DFT results

Crystal	System	Method	Remark	Result
intergranular diffusion of F along the Σ5 (210)[001] symmetrical tilt boundary in fcc Al	-	RPBE	the same calculation in r2SCAN missed its lab check	substitutional F energy relative to the most stable F site there 0.00 eV; energy of the F_Al–v_Al pair above the most favourable F configuration there 0.14 eV; E(F_i) − E(most stable F state there) 0.16 eV
B interstitial at the Σ3 (112)[1-10] symmetric tilt grain boundary of CsCl-type RuAl	with 2.29 solute atoms per square nanometre	r2SCAN + Landauer transport	this method missed its lab check on pure metals' clean boundaries; may not be converged	added area-specific resistance vs. the undoped boundary 0.131 fΩ m²; areal resistance 0.786 fΩ m²; mean electron reflectance 51.8 %; G/A (Landauer) 0.6589 ×10¹⁵ S/m²